Calculated properties

| Formula | Space group | System | Functional | Result |
|---|---|---|---|---|
| Nb1 Se4 Sn1 | P2/m, #10 | - | r2SCAN+rVV10 | formation energy per atom -0.70 eV atom⁻¹ |
| O6 Tb1 V1 Zr1 | P-1, #2 | spin-restricted | DFT (r2SCAN) | volumetric mass density 6.22 g cm⁻³ |
| RbKLiAlH6 | R-3m | - | DFT (r2SCAN) | formation energy per atom -0.36 eV atom⁻¹ |
| Fr4SrCdPo4 | I222 | compare: mixture | RPBE against the same mixture relaxed again | ΔE_RPBE vs. competing-phase mixture 13 meV atom⁻¹ |
| GeSiON2 | Cm | - | hybrid DFT (HSE06) | theoretical direct gap Eg^dir 5.26 eV |
| Ge1 O6 Y2 Zn1 | C2/c, #15 | - | DFT (r2SCAN) | volumetric mass density 5.06 g cm⁻³; decomposition energy (negative if stable) 9 meV atom⁻¹; cohesive energy per atom 5.92 eV atom⁻¹ |
| ZrTcBN | Cmcm | - | the RPA on the volume (on r2SCAN's orbitals) | V0 (RPA) 10.89 Å3/atom |
| Mo(NH3)4O(OH)·2H2O | Cm, #8 | - | r2SCAN+rVV10 | maximum on-site magnetic moment 1.28 μB; Js 0.00 T |
| In1 N6 Ta3 | Pbca, #61 | - | DFT (r2SCAN) | magnetization M 0.00 μB per atom |
| As1 Ca1 Na1 | F-43m, #216 | - | a search for other structures (HSE06, from learned potentials' guesses) | energy difference E(lowest other structure found) − E(crystal) -10 meV atom⁻¹ |
| Mg1 Nb2 Ru1 Se6 | Pmn21, #31 | - | r2SCAN+rVV10 | formation energy per atom -0.93 eV atom⁻¹ |
| Ca5LaCo6N6 | P21/m | - | DFT (r2SCAN) | volumetric mass density 4.71 g cm⁻³; decomposition energy (negative if stable) 32 meV atom⁻¹; cohesive energy per atom 4.70 eV atom⁻¹; DOS(EF) 0.34 per eV per atom |